Simulation summary

When BeZnS$_2$ [P3m1] ([0001] axis strained uniaxially by -2%) is calculated with SevenNet-0 (machine-learned potential), the energy relative to the unstrained cell is 2.886 meV/atom and the uniaxial stress, positive in tension is -2.649 GPa.
We ran PBE on sphalerite ZnSe ([001] axis strained uniaxially by -1.6%) and found that its energy relative to the unstrained cell is 0.784 meV/atom and its uniaxial stress, positive in tension is -0.619 GPa.